Calculated properties

According to r²SCAN on HSE06 geometries, the (Zn_Si + Zn_Si) complex in diamond cubic Si in Fd3̄m (charge 0, spin 1, about D3d symmetry, nucleus: Si with 4 Si at 2.35 to 2.36 Å, 5.87 Å from the atom with the most spin, mean of 12 alike) (remark: the ground state is unsure; probably depends on the cell's size; the isotropic part lacks core polarization) has a ²⁹Si Fermi contact term of -0.72 MHz and an anisotropic ²⁹Si hyperfine constant b (A∥ = a + 2b) of -0.56 MHz.